First-principles data

compound & symmetry & lab value & method & remark & result \\
\hline
Fe₂Ba₅Po₂O₆ & I4/mmm, no. 139 & - & DFT-r2SCAN & - & enthalpy of formation -2.25 eV per atom \\
Co₁₀YLa & P6/mmm, no. 191 & - & DFT-r2SCAN & - & density ρ 7.90 g/cm³; ΔE vs. competing phases 46 meV per atom; atomization energy per atom 4.63 eV per atom; density of states at the Fermi level 0.75 per eV per atom \\
SiB₂O₅ & P-6, no. 174 & - & DFT-r2SCAN & - & density ρ 1.19 g/cm³; ΔE vs. competing phases 60 meV per atom; atomization energy per atom 6.57 eV per atom \\
CsSb & P21/c & CsSb (P212121): band gap = 0.8 eV & DFT-HSE06 & - & calculated Eg 1.11 eV \\
Cd₂PtY & Pnma, no. 62 & - & DFT-r2SCAN & - & enthalpy of formation -0.67 eV per atom \\
InTh₃N & Pm-3m, no. 221 & - & DFT-r2SCAN & - & net magnetization 0.00 μB per atom \\
NdTlTe₂ & R-3m, no. 166 & - & DFT-PBE & 4f moments left out & net magnetization 0.00 μB per atom \\
TaInS₃I & Pca2₁, no. 29 & - & r2SCAN+rVV10 & - & density ρ 5.14 g/cm³; ΔE vs. competing phases 48 meV per atom; atomization energy per atom 4.52 eV per atom; density of states at the Fermi level 0.31 per eV per atom \\
CsLiTl2F6 & F-43m & - & DFT-r2SCAN & - & density ρ 6.85 g/cm³; ΔE vs. competing phases 12 meV per atom; atomization energy per atom 3.62 eV per atom \\
Ni₂Cs₃I₇ & Cm, no. 8 & - & r2SCAN+rVV10 & - & density ρ 3.89 g/cm³; ΔE vs. competing phases 116 meV per atom; atomization energy per atom 2.81 eV per atom \\
InPd₂Ti₂ & P4/mbm, no. 127 & - & DFT-r2SCAN & - & G 49 GPa; E 131 GPa \\
Fe₂MnO₄ & R3m, no. 160 & Fe2MnO4 (Fd-3m): density = 4.997 g/cm³ (single crystal, X-ray density) & DFT-r2SCAN & - & density ρ 5.10 g/cm³; ΔE vs. competing phases 16 meV per atom; atomization energy per atom 5.19 eV per atom; density of states at the Fermi level 0.38 per eV per atom \\
BiNaF₆ & R-3, no. 148 & - & DFT-PBE & - & G 6.1 GPa; E 13 GPa \\
Eu₂BO₃Br & P-3m1, no. 164 & - & DFT-PBE & - & enthalpy of formation -2.65 eV per atom \\
BeOsV₂ & Ama2, no. 40 & - & DFT-r2SCAN & - & enthalpy of formation -0.31 eV per atom \\
MnInBr3 & Pnma & - & r2SCAN+U & - & volume per atom 29.7 A^3/atom \\